Computed values

| Crystal | Symmetry | Case | Functional | Remark | Surface energy [J/m²] |
|---|---|---|---|---|---|
| alpha-germanium telluride(112̄0) surface | R3m | - | r²SCAN+rVV10 | - | 0.47 |
| Fe₅SiB₂(110) surface | I4/mcm | - | r²SCAN | - | 2.43 |
| Mo₂BiLu₃O₁₂(110) surface | P2/c | - | r²SCAN+U | perhaps lowered by a distortion | 0.86 |
| LuLa₃BaSi₃O₁₃(101̄2) surface | P6₃ | - | r²SCAN | - | 1.07 |
| As₁₀S₁₂O₁₂(011̄5) surface | R3̄m | - | r²SCAN+rVV10 | - | 0.10 |
| ScVCoB6 | Pmma | (112) surface, no spin | r²SCAN | - | 2.65 |
| Bi₂Ga₂NaKSb₆(001) surface | Pmn2₁ | - | r²SCAN+rVV10 | - | 0.48 |
| Nb₂Mg₃O₈(021) surface | C2/m | - | r²SCAN | - | 1.10 |
| CaTe₂(201) surface | Pa3̄ | - | r²SCAN | - | 0.43 |
| ordered Ta₀.₅Nb₀.₅Ni₃(001) surface | Pmm2 | without spin polarization | r²SCAN | - | 2.39 |
| ruthenium(III) iodide(001) surface | Pmmn | - | r²SCAN+rVV10 | - | 0.17 |
| MgCo2S4 | Fd-3m | (100) surface, no spin | r²SCAN | may be polar | 0.94 |
| Be₄ZnSe₅(112̄3) surface | R3m | - | r²SCAN | - | 0.62 |
| MgCuKSiS₄(110) surface | Pc | alt. termination | r²SCAN | - | 0.34 |
| MgNiO2 | P4/nmm | (001) surface | r²SCAN+U | - | 1.01 |
| LiIn2PTe2 | I-4m2 | (001) surface | r²SCAN+rVV10 | may be polar | 0.86 |
| InSc₂P(101̄1) surface | P6₃/mmc | - | r²SCAN | - | 1.03 |
| Mg₄SiAs(310) surface | Cmmm | - | r²SCAN | perhaps lowered by a distortion | 0.41 |
| V2Ir2Ge7Si2 | Imm2 | (010) surface | r²SCAN | - | 1.40 |
| tantalum diarsenide(401̄) surface | C2/m | - | r²SCAN+rVV10 | - | 1.69 |
| BiPb₃InHg(112̄0) surface | P6̄ | - | DFT-LDA | - | 0.41 |
| CaPb4Te5 | I4/m | (130) surface | r²SCAN+rVV10 | - | 0.35 |
| Sn₃Ru₁₂MgSc₈(102) surface | I4/mmm | - | r²SCAN | - | 2.07 |
| AgTe(010) surface | Pbca | - | r²SCAN+rVV10 | - | 0.40 |
| MgAg₂Te₂(114) surface | P4₂/nmc | - | r²SCAN+rVV10 | perhaps lowered by a distortion | 0.35 |
| MoVLiN₃(0001) surface | P6₃mc | - | r²SCAN | - | 1.12 |
| MnFeSi2 | P21 | (11-1) surface | r²SCAN | - | 2.04 |
| GaNi₈Co₇(221) surface | P4/mmm | - | r²SCAN | - | 2.13 |
| MnFe₂Si(100) surface | Fm3̄m | - | r²SCAN | - | 2.23 |
| Co₄Cu₃NaO₁₂(100) surface | Im3̄ | - | r²SCAN | - | 1.20 |
| zinc aluminum telluride(101̄) surface | Pc | - | r²SCAN | - | 0.38 |
| Au₂Pd₅O₈(110) surface | P2₁/c | - | r²SCAN | may be polar | 1.11 |